First-principles data

A15 Nb₃Au, (221) surface
functional: r²SCAN
work function: 3.94 eV

K₂SnBi (space group Pbcm), (100) surface
functional: r²SCAN
work function: 1.40 eV

Pd₂Te (space group Cmc2₁), (130) surface
functional: r²SCAN
work function: 4.78 eV

BaCuSn₂ (space group Cmcm), (110) surface
functional: r²SCAN
work function: 2.73 eV

Pt₄B₃ (space group C2/c), (101̄) surface
functional: r²SCAN
work function: 5.13 eV

CaAu (space group Cmcm), (101) surface
functional: r2SCAN+rVV10
work function: 3.04 eV

Ti2WPd (space group Fm-3m), (221) surface
functional: r²SCAN
work function: 4.03 eV

Sc₃AgO (space group I4/mcm), (101) surface
functional: r2SCAN+rVV10
work function: 3.94 eV

CaAu₂Zn₃ (space group P6/mmm), (202̄1) surface
functional: r²SCAN
work function: 3.76 eV

Mn₃Al₂B₂ (space group P2/m), (101) surface
functional: r²SCAN
work function: 4.89 eV

Tm₂CdGe₂ (space group P4/mbm), (210) surface
functional: r²SCAN
work function: 4.17 eV

Co3Al2Si (space group P4/mmm), (103) surface
functional: r²SCAN
work function: 4.84 eV